First-principles data

C (#227), Be_C-Va_C pair, charge +1, spin 1/2, about Cs symmetry, nucleus: Be with 6 C at 1.95 to 2.07 Å, part of the defect, 2.03 Å from the atom with the most spin | HSE06 hybrid DFT (remark: may not be the lowest state of this charge) | isotropic ⁹Be hyperfine coupling a: 4.33 MHz | axial ⁹Be hyperfine coupling b (A∥ = a + 2b): -3.16 MHz | quadrupole coupling eQVzz/h of ⁹Be: 1.19 MHz | field-gradient asymmetry η: 0.01 | net spin on the atom (in its Voronoi cell): 0.131 electrons | net s spin on the atom (in its PAW sphere): -0.001 electrons